Calculated properties

Within DFT (r2SCAN), the Σ5 (310)[001] symmetric tilt grain boundary in CsCl-type NiAl (remark: not checked against measurements) is found to have a grain-boundary energy γGB of 1.22 J/m2 and an excess volume per unit interface area of 0.39 Å.

Within r2SCAN with semicore states, an In atom (bonded to 6 O at 2.10 to 2.43 Å) (the lower in coupling of 2 such) in InGaZnO4 (amorphous) (quenched, defect-free, sample ID 6) (remark: such values missed their lab check, which had only other elements; a learned potential made the glass) is found to have a quadrupole coupling constant C_Q of ¹¹⁵In of -178 MHz.

Within PBE0-D3(BJ) on r2SCAN+rVV10 geometries, one NH3 molecule in a-SiCN:H with 21 at.% H (modeled as Si46N32C26H28) (lowest-energy site in one cell, centered 0.46 Å from the nearest atom of the pristine glass, shortest contact H–N 1.43 Å) (remark: not checked against measurements; the glass is a bond-switching model; bonds of the glass change; for the intact gas, which may also react with the glass; counted from a lower form of the glass) is found to have a solution energy (relative to the free gas, negative if bound) of -1.17 eV.

Within r2SCAN+rVV10, AlN (wurtzite), Mg content 8.33% and Ta content 4.17% of cation sites (stress-free, Al42Mg4Ta2N48 SQS supercell, one configuration) is found to have a mean Bader charge on Al atoms of 2.50 e, a mean Bader charge on Mg atoms of 1.70 e, a mean Bader charge on Ta atoms of 2.51 e and a mean Bader charge on N atoms of -2.43 e.

Within r2SCAN-D4/SMD//B3LYP-D4, the aqueous oxidation of the Ge-Si bond of GeH2(SiH3)-SiH3 (a cluster model of SiGe) by HO2⁻ (6 further explicit waters, etchant at 1 mol/L, multistep oxidation) (remark: this method missed its lab check; the change with temperature is unreliable; ωB97M-V's barriers for Ge and SiGe are far above those from measured etch rates) is found to have a log10 of the per-bond transition state theory rate in s⁻¹ at 80 °C in 1 M etchant of 6.3.

A N–N defect pair (N_{O}–N_{O}) in bixbyite indium(III) oxide (Ia-3, #206) (lowest-energy structure taken separately for each charge) was studied in hybrid DFT (HSE06) (remark: the supercell may bias an open shell's anisotropy; not checked against measurements), where its lowest eigenvalue of the elastic dipole tensor in charge state +2, with the Fermi level at the VBM (positive for lattice expansion) equals 3.1 eV, its intermediate principal value of the elastic dipole tensor (positive = expansive) for charge state +2, Fermi level at the VBM equals 7.8 eV and its highest elastic dipole principal value for the defect with charge +2, Fermi level at the top of the valence band (expansion positive) equals 13.3 eV.

Within transition-state theory on r2SCAN+rVV10 with PBEsol's prefactor, a lone Ru adatom on an In-doped Ru(0001) surface (1/4 of top-layer sites substituted) (remark: not checked against measurements; the slab's magnetism may be an artefact; the added element's arrangement is assumed) is found to have a hopping rate per path in the easiest direction at 25 °C of 7.2e-09 s⁻¹, a hopping rate per path in the easiest direction at 100 °C of 0.00010 s⁻¹, a hopping rate per path in the easiest direction at 250 °C of 5.6 s⁻¹ and a hopping rate per path in the easiest direction at 400 °C of 2400 s⁻¹.

Within optB88-vdW//rev-vdW-DF2, the (110) facet of RhAl, Al/Rh-terminated, with adsorbed CN (simulation cell of 1.01 nm² in the surface plane) (remark: not checked against measurements) is found to have a ΔEf per adsorbate at θ = 1.0 nm⁻² (ref. CH4(g), NH3(g), H2(g)) of 2.15 eV, a ΔEf per adsorbate at θ = 3.0 nm⁻² (ref. CH4(g), NH3(g), H2(g)) of 2.10 eV, a ΔEf per adsorbate at θ = 4.0 nm⁻² (ref. CH4(g), NH3(g), H2(g)) of 2.11 eV, a ΔEf per adsorbate at θ = 5.9 nm⁻² (ref. CH4(g), NH3(g), H2(g)) of 2.25 eV, a ΔEf per adsorbate at θ = 7.9 nm⁻² (ref. CH4(g), NH3(g), H2(g)) of 2.44 eV and a ΔEf per adsorbate at θ = 15.8 nm⁻² (ref. CH4(g), NH3(g), H2(g)) of 4.00 eV.

a free pair of neutral oxygen and titanium atoms (different orbitals for different spins, lowest state found) was studied in scalar-relativistic r2SCAN, where its ⟨S²⟩ at 0.125 Å equals 0.00, its ⟨S²⟩ at 0.15 Å equals 0.00, its ⟨S²⟩ at 0.2 Å equals 0.00, its ⟨S²⟩ at 0.25 Å equals 0.00, its ⟨S²⟩ at 0.3 Å equals 0.00 and its ⟨S²⟩ at 0.35 Å equals 0.00.

TaCl2* → TaCl* + Cl* on the N-terminated ε-TaN(10-11) surface was studied in harmonic transition-state theory on r2SCAN+rVV10//rev-vdW-DF2 (remark: the same calculation in rev-vdW-DF2 missed its lab check on barriers), where its log10(kf/s⁻¹) at 200 °C equals 10.8, its log10(kf/s⁻¹) at 300 °C equals 11.1, its log10(kf/s⁻¹) at 400 °C equals 11.4 and its log10 kb (s⁻¹ per site, unit coverages) at 300 °C equals 8.3.

intermetallic RbIn4 (I4/mmm, #139) (r2SCAN lattice parameters and atomic positions) was studied in PBEsol + Boltzmann transport with a constant relaxation time (remark: the same calculation in r2SCAN missed its lab check on Hall coefficients for a constant mean free path; a component's sign depends on the scattering that is assumed; so anisotropic that a polycrystal's value can lie far from the mean), where its 295 K ordinary Hall coeff. (low field, B along a, − for electrons, + for holes) equals 2.55 ×10⁻¹⁰ m³/C, its ordinary Hall resistivity per unit field ρH/B at 295 K for weak B along c (negative for electron-like conduction) equals 1.42 ×10⁻¹⁰ m³/C and its direction-averaged ordinary low-field Hall coefficient RH at 295 K (negative for electrons) equals 2.17 ×10⁻¹⁰ m³/C.

Zn(C2H5)F* → Zn(C2H5)* + F* on W(110) was studied in RPBE//rev-vdW-DF2 (remark: an adsorbate has partly split; no saddle, as the path falls straight to the products), where its Ea along the proposed path (from the adsorbed reactant) equals 0.01 eV.

the gas-phase dissociation Co(allyl)(CO)3 → Co(allyl)(CO)2 + CO was studied in PBE0-D3(BJ)//ωB97X-D3(BJ) (remark: not checked against measurements), where its ΔE_diss(0 K) equals 1.05 eV.

The reaction Mo(CO)6 → Mo(CO)5* + CO* at a full inhibitor layer of acetylacetone (enol) (bound by Hacac → C5H7O2* + ½ H2; 3.3 per nm²) on bare Mo(110) (1.54 nm² cell) was studied in rev-vdW-DF2//r2SCAN+rVV10 (remark: not checked against measurements; from a constrained structure, not a true saddle), where its apparent activation energy relative to the separated reactants equals 1.05 eV, its energy barrier with respect to the adsorbed state equals 1.43 eV and its inhibitor-induced shift in transition-state energy (inhibited minus uninhibited surface, each at its best site) equals 5.67 eV.

The etch reaction MgCl2(s) + 2 THF(g) → MgCl2(THF)2(g) of solid MgCl2 (R-3m) was studied in rev-vdW-DF2//r2SCAN+rVV10 (remark: only r2SCAN+rVV10 has a lab check's verdict), where its overall reaction energy, normalised to the number of atoms removed equals 0.16 eV.

A vacancy of Ga next to a vacancy of P in zinc-blende GaP (F-43m) (charge +2, spin 1, about Cs symmetry, nucleus: P with 3 Ga at 2.35 to 2.36 Å, with the most spin) was studied in DD-PBE0 on HSE06 geometries, where its site spin magnetisation (Voronoi-cell integration) equals 0.515 electrons.

Within r2SCAN+rVV10, a regular Si-O bond near the interface of SiO2 on the polar faces of GaN (1.3 Å into the amorphous SiO2 from interface 1, the Ga face, (0001), of GaN against SiO2, total charge 0, reaction: Si-O + H2O → Si-OH + H-O) (remark: one path at one site in one model; an end point may not be fully relaxed; more than one step, with one saddle converged; the products have a lower arrangement; not checked against measurements) is found to have an Ea,rev of 2.03 eV.

Ti_W–H_ad complex in free-standing monolayer 2H-WSe2 was studied in dielectric-dependent range-separated hybrid r2SCAN (remark: the same atoms are lower as another defect; such values missed their lab check), where its (0/−) defect level above the top of the valence band equals 0.96 eV, its (0/−) defect level below the bottom of the conduction band equals 1.61 eV and its vacuum-referenced (0/-1) charge transition level equals -4.80 eV.

Within BEEF-vdW on rescaled rev-vdW-DF2 geometries, Al in place of one Cu atom 1.2 Å below the Cu(110) surface (remark: the same calculation in rev-vdW-DF2 missed its lab check on pure metals) is found to have an Al-for-Cu substitution energy vs. solid aluminum and copper of -0.64 eV and an energy of the impurity at this site relative to the same kind of site 3.7 Å deep (negative means more stable here) of 0.00 eV.

Within r2SCAN+rVV10, the band of the bend of SiH bonded to B and two Si (mixed with the wag of BH2 bonded to two Si; the lower in wavenumber of 2 such; one mode per cell) at the reacting site after the step BH3(g) + H* → BH2* + H2(g) (at a surface Si atom) on H-passivated Si(001)-2×1 (lateral cell size 2.4 nm²) (remark: the product may have lower forms) is found to have a weight of the assigned motion in the band of 64 %.

gaseous BH3(OH2) (name: aquatrihydridoboron) was studied in r2SCAN-D4//ωB97X-D3(BJ) (remark: not checked against measurements; the ion is at best metastable; a dipole-bound anion wouldn't show in this basis), where its adiabatic electron affinity EA_ad (anion fragments into a weakly bound complex) equals 0.23 eV.

An O atom (bonded to 2 In and 1 Ga; 2.87 Å from the defect) at an O vacancy holding one H (charge +1; as H on metal; the missing O was bonded to 3 In; nearest metals In at 2.0 Å, In at 2.2 Å, In at 2.2 Å, Ga at 3.0 Å and Zn at 3.1 Å) in amorphous oxide with a metal composition of In:Ga:Zn = 4:2:3 was studied in HSE06 on r2SCAN geometries (remark: such values missed their lab check; a learned potential made the glass), where its ¹⁷O quadrupolar coupling constant C_Q equals 4.78 MHz.

Within LAK on r2SCAN geometries, an O atom (bonded to 2 In and 1 Ga at 1.86 to 2.14 Å) (the higher in coupling of 2 such) in a-In-Ga-O (cation ratio In:Ga = 2:1) (quenched, defect-free, sample ID 2) (remark: such values missed their lab check; a learned potential made the glass) is found to have a ¹⁷O quadrupolar coupling constant C_Q of 5.31 MHz.

Within DFT-PBEsol, the band of the Ge-H stretch of GeH bonded to two Ge and Si (one mode per cell) at the reacting site after the step Si-H* + Hf(NMe2)4 → Si-Hf(NMe2)3* + HNMe2 on H-terminated Si0.5Ge0.5(100)-(2×1) (one H per dimer atom) (lateral cell size 1.2 nm²) (remark: one random arrangement of the alloy; the product may have lower forms) is found to have a ⟨d⟩ of the stretching bonds of 1.558 Å.